Q: What does DFT (r2SCAN) give for HfO₂ (Pca2₁) doped with Sn at 18.8% of the cation sublattice (0 GPa, Hf₂₆Sn₆O₆₄ quasirandom supercell, single configuration, single domain, 1-axis on the long axis, 3-axis on the polarization vector as defined from cubic fluorite) (remark: not checked against measurements)?
A: The elastic constant C44 is 92 GPa, the elastic constant C55 is 60 GPa and the elastic constant C66 is 118 GPa.

Task: estimate the hybrid DFT (HSE06) result for polar orthorhombic (Pca21) HfO2 with Be on 9.38% of the cation sites and compensating vacancies on 4.69% of the O sites (stress-free, one quasi-random Hf29Be3O61 cell, single domain, axis 1 the long one and 3 along the polarization as counted from fluorite) (remark: not checked against measurements; the polar phase is strongly distorted; a more distorted form of the stress-free polar phase is lower).
Answer: elastic constant C44 69 GPa, elastic constant C55 56 GPa and elastic constant C66 83 GPa

Task: estimate the DFT (LDA) result for Hf₀.₅Zr₀.₅O₂ (Pca2₁) doped with Ge at 6.25% of the cation sublattice (biaxially strained (-3%) (001) film, one Hf₁₅Zr₁₅Ge₂O₆₄ special quasi-random supercell, monodomain state, direction 1 the long axis and direction 3 the polar axis, with P measured from fluorite) (remark: not checked against measurements).
Answer: elastic constant C44 95 GPa, elastic constant C55 100 GPa and elastic constant C66 144 GPa

Q: What does r2SCAN+rVV10 give for polar orthorhombic (Pca21) ZrO2 ((001) film at 0% biaxial strain, single domain, axis 1 the long one and 3 along the polarization as counted from fluorite) (remark: not checked against measurements)?
A: The elastic constant C44 is 88 GPa, the elastic constant C55 is 90 GPa and the elastic constant C66 is 127 GPa.

Task: estimate the DFT (LDA) result for polar orthorhombic (Pca21) ZrO2 with Dy on 12.5% of the cation sites and compensating vacancies on 3.12% of the O sites (stress-free, one quasi-random Zr28Dy4O62 cell, single domain, axis 1 the long one and 3 along the polarization as counted from fluorite) (remark: not checked against measurements; a more distorted form of the stress-free polar phase is lower).
Answer: elastic constant C44 67 GPa, elastic constant C55 68 GPa and elastic constant C66 100 GPa

Q: What does r2SCAN+rVV10 give for polar orthorhombic (Pca21) ZrO2 with Tm on 18.8% of the cation sites and compensating vacancies on 4.69% of the O sites (stress-free, one quasi-random Zr26Tm6O61 cell, single domain, axis 1 the long one and 3 along the polarization as counted from fluorite) (remark: not checked against measurements; the polar phase is strongly distorted)?
A: The elastic constant C44 is 64 GPa, the elastic constant C55 is 63 GPa and the elastic constant C66 is 72 GPa.

Q: What does DFT-PBEsol give for strontium-doped ZrO₂ in the polar Pca2_1 phase, Sr on 3.12% of cation sites with compensating V_O on 1.56% of O sites (biaxially strained (-1%) (001) film, one Zr₃₁SrO₆₃ special quasi-random supercell, monodomain state, direction 1 the long axis and direction 3 the polar axis, with P measured from fluorite) (remark: not checked against measurements)?
A: The elastic constant C44 is 80 GPa, the elastic constant C55 is 82 GPa and the elastic constant C66 is 116 GPa.

Q: What does DFT (r2SCAN) give for antimony-doped ZrO₂ in the polar Pca2_1 phase, Sb on 12.5% of cation sites with compensating V_O on 3.12% of O sites (0 GPa, Zr₂₈Sb₄O₆₂ quasirandom supercell, single configuration, single domain, 1-axis on the long axis, 3-axis on the polarization vector as defined from cubic fluorite) (remark: not checked against measurements)?
A: The elastic constant C44 is 67 GPa, the elastic constant C55 is 29 GPa and the elastic constant C66 is 69 GPa.